Calculated properties

the gas-phase dissociative ionization e⁻ + Ti(CF3)(OMe)3 → Ti(CF3)(OMe)2⁺ (rearranged) + OCH3 + 2 e⁻ was studied in r2SCAN-D4//ωB97X-D3(BJ) (remark: not checked against measurements), where its 0 K thermochemical threshold energy equals 10.02 eV.
Within RPBE-D3//r2SCAN+rVV10, BMe3 adsorbed on fluorinated monoclinic HfO2(-111), with 18.3 F per nm² (coverage 0.76 per nm², intact) (remark: not checked against measurements; the surface is metastable, as it has a lower form) is found to have an E<sub>ads</sub> (negative for stable adsorption) of -0.33 eV.
Within PBEsol on r2SCAN geometries, a titanium dopant on a nickel site in nickel monosilicide (NiSi) in Pnma (rich limits set by the pure elements or spontaneous vacancies, ignoring other compounds) (remark: not checked against measurements) is found to have a dissolution energy of Ti from bulk Ti (Ni-rich) of 1.43 eV and a dissolution energy of Ti from bulk Ti (Si-rich) of 0.25 eV.
Within DD-PBE0 on HSE06 geometries, a gold dopant on a silicon site in α-quartz silicon(IV) oxide in P3<sub>2</sub>21 (charge 0, spin 1/2, about C1 symmetry, nucleus: Au with 4 O at 1.88 to 1.92 Å, part of the defect, 1.88 Å from the atom with the most spin) is found to have a spin-up minus spin-down electron count in the atom's Voronoi cell of 0.270 electrons.